monoclinic zirconium oxide in P21/c, No. 14, nitrogen–silicon complex (NO–SiZr), in its lowest form at each charge / DD-r2SCAN (remark: the supercell may bias an open shell's anisotropy; not checked against measurements) / lowest of the three principal elastic dipole components, charge +2, Fermi level pinned to the VBM (positive = lattice dilation): -10.3 eV / intermediate principal double-force moment of the defect (elastic dipole, positive = expansive), charge +2, Fermi level at the top of the valence band: 1.8 eV / largest eigenvalue of the defect force-dipole tensor at charge +2, with the Fermi level at the valence band edge (positive when the defect expands the lattice): 14.0 eV
perfect crystal of hcp Ru, pulled normal to (10-13) at 0 K with the lateral lattice held and no shear, in its smallest cell, which allows no slip, tension positive / DFT-r2SCAN / normal traction at 0% strain: -0.1 GPa / normal traction at 3% strain: 16.9 GPa / normal traction at 6% strain: 29.6 GPa / normal traction at 9% strain: 38.2 GPa / normal traction at 12% strain: 40.7 GPa / normal traction at 12.75% strain: 40.2 GPa
clean RuO2(110) surface with an adsorbed Ag_6 cluster, lowest form found, unreacted with the surface / r2SCAN+rVV10 (remark: this method missed its lab check; the slab's magnetism may be an artefact) / binding energy per atom relative to isolated adatoms (positive = bound): 0.86 eV / reaction energy for cluster(N) → cluster(N−1) + isolated adatom, all adsorbed: 0.97 eV / energy per metal atom referenced to the bulk phase of the metal: 0.60 eV / per-atom atomization energy of the supported cluster, to free atoms and the bare surface: 2.58 eV / binding energy relative to separate adsorbed clusters of 4 and 2 atoms (positive if bound): 0.82 eV / binding energy relative to separate adsorbed clusters of 3 and 3 atoms (positive if bound): 0.83 eV
α-cristobalite SiO2(101) with 4.9 single silanols per nm², band of the Ga-O stretch of OH bonded to Ga (one mode per cell) at the reacting site after the step Ga-O-H* + HfCl4 → Ga-O-HfCl3* + HCl (earlier: GaMe3 binds at O-H and loses Me as CH4, then H2O replaces the grafted group's Me with OH, releasing CH4 (twice)), 1.6 nm² cell / DFT-PBEsol (remark: not checked against measurements; another conformer than in r2SCAN+rVV10; the product may have lower forms; less sure, as it couples to atoms that were held; rough, from few k-points) / IR intensity per cell summed over both in-plane directions: 390 km/mol